{"compound": "GaN", "system": "nearest-neighbor Sc_Ga–Li_Ga pair, charge -1, spin 1/2, about C1 symmetry, nucleus: Ga with 4 N at 1.93 to 1.95 Å, 1.94 Å from the atom with the most spin, the lower in isotropic coupling's size of 2 such", "method": "HSE", "remark": "the isotropic part lacks core polarization", "principal value of A(⁶⁹Ga) closest to zero [MHz]": -98.7, "intermediate-magnitude principal value of the ⁶⁹Ga hyperfine tensor [MHz]": -99.4, "largest-magnitude principal value of the ⁶⁹Ga hyperfine tensor [MHz]": -101}
{"compound": "beta-Ga2O3", "space_group": "C2/m, #12", "system": "nearest-neighbor F_O–Be_Ga pair, charge +1, spin 1/2, on the Ga site with 4 O at a mean 1.84 Å and the O site with 3 Ga at a mean 1.91 Å, about C1 symmetry, nucleus: Ga with 4 O at 1.81 to 1.93 Å, 1.93 Å from the atom with the most spin", "method": "HSE", "remark": "the isotropic part lacks core polarization", "principal value of A(⁶⁹Ga) closest to zero [MHz]": -65.6, "intermediate-magnitude principal value of the ⁶⁹Ga hyperfine tensor [MHz]": -67.6, "largest-magnitude principal value of the ⁶⁹Ga hyperfine tensor [MHz]": -70.3}
{"compound": "zinc-blende GaAs", "space_group": "F-43m", "system": "Mn on Ga's site, charge 0, spin 2, about C3v symmetry, nucleus: Ga with 4 As at 2.44 to 2.46 Å, 4.01 Å from the atom with the most spin, mean of 3 alike", "method": "HSE", "remark": "the isotropic part lacks core polarization", "principal value of A(⁶⁹Ga) closest to zero [MHz]": 20.4, "intermediate-magnitude principal value of the ⁶⁹Ga hyperfine tensor [MHz]": 20.6, "largest-magnitude principal value of the ⁶⁹Ga hyperfine tensor [MHz]": 22.4}